DFT results

the reaction CH3OH* + F* → CH3O* + HF* on Mo(110) precovered with 10.7 F per nm², 1.12 nm² cell by harmonic transition-state theory on r2SCAN+rVV10//rev-vdW-DF2 (remark: the same calculation in rev-vdW-DF2 missed its lab check on clean surfaces' barriers; an adsorbed state may be short-lived; the layer has a lower arrangement that the search missed) -> log10 of the backward rate constant in s⁻¹ (300 °C, per site at unit coverages) 9.6
reaction HCl* + O* → OH* + Cl* on Si-terminated C54-TiSi2(111) by harmonic transition-state theory on optB88-vdW//rev-vdW-DF2 (remark: the same calculation in rev-vdW-DF2 missed its lab check on barriers) -> log10 of the backward rate constant in s⁻¹ (300 °C, per site at unit coverages) 10.2
reaction H2* → 2 H* on Ru(0001) precovered with 1.9 dmbd per nm², 1.59 nm² cell, dmbd: 2,3-dimethylbutadiene by harmonic transition-state theory on RPBE//rev-vdW-DF2 -> log10 of the backward rate constant in s⁻¹ (300 °C, per site at unit coverages) 7.4, log10 of the reaction probability per collision from the gas (300 °C, if the layer doesn't block it) -0.5
the reaction H2O* + I* → HI* + OH* on Si-terminated hexagonal MoSi2(10-11) by harmonic transition-state theory on rev-vdW-DF2 (remark: this method missed its lab check on barriers) -> log10 of the backward rate constant in s⁻¹ (300 °C, per site at unit coverages) 10.1